Computed values

When an unsupported (110) nanosheet comprising 6 cationic layers of orthorhombic Pbcn-HfO₂ (4.9 x 5.7 x 5.2 Å reference cell for hkl, uncovered surfaces) is calculated with r2SCAN+rVV10 (remark: this method missed its lab check), the change from the bulk in the spacing between cation layers 1 and 2 (counted from the surface, mean of both faces) is -0.5 %, the change from the bulk in the spacing between cation layers 2 and 3 (counted from the surface, mean of both faces) is -0.3 % and the change from the bulk in the spacing between cation layers 3 and 4 (counted from the surface, mean of both faces) is -0.2 %.
When a free-standing Hf₀.₅Zr₀.₅O₂ slab (parent phase: monoclinic P21/c, orientation: (011), cation layers: 4) (alternating Hf and Zr planes, bare surfaces) is calculated with r2SCAN+rVV10 (remark: this method missed its lab check), the change from the bulk in the spacing between cation layers 1 and 2 (counted from the surface, mean of both faces) is -21.6 % and the change from the bulk in the spacing between cation layers 2 and 3 (counted from the surface, mean of both faces) is 12.5 %.
When a vacuum-separated ZrO₂ (211) slab containing 5 cation planes and constructed from the antipolar orthorhombic structure (space group Pbca) (10.1 x 5.3 x 5.1 Å reference cell for hkl, uncovered surfaces) is calculated with r2SCAN+rVV10 (remark: this method missed its lab check), the change from the bulk in the spacing between cation layers 1 and 2 (counted from the surface, mean of both faces) is 0.3 % and the change from the bulk in the spacing between cation layers 2 and 3 (counted from the surface, mean of both faces) is 0.1 %.